Calculated properties

Q: What does DD-PBE0 on HSE06 geometries give for Sn incorporated on the Ga sublattice adjacent to As on the Ga site (SnGa–AsGa) in GaAs (gallium arsenide) (charge 0, spin 1/2, about Cs symmetry, nucleus: As with 3 Ga at 2.43 to 2.45 Å and 1 As at 2.51 Å, 2.51 Å from the atom with the most spin, mean of 2 alike)?
A: The quadrupole coupling eQVzz/h of ⁷⁵As is 49.3 MHz and the net spin on the atom (in its Voronoi cell) is 0.089 electrons.